Simulation summary

PBEsol run on SrPd5 in P6/mmm, hexagonal, at the lattice parameters of SrAg5 finished: D(E) averaged from about 0.2 eV below to about 0.2 eV above E_F = 1.123 states/eV per atom
r²SCAN run on rutile-type osmium dioxide, biaxially strained by +3% in the (001) plane finished: D(E) averaged from about 0.2 eV below to about 0.2 eV above E_F = 0.513 states/eV per atom, polarization-averaged intraband plasma energy = 3.275 eV, Drude plasma frequency for light polarized in the basal plane = 3.320 eV, c-axis Drude plasma frequency = 3.185 eV, ⟨ρλ⟩ (orientational average) = 16.05 10⁻¹⁶ Ω m², in-plane ρ_0 × λ (⊥ c) = 15.63 10⁻¹⁶ Ω m²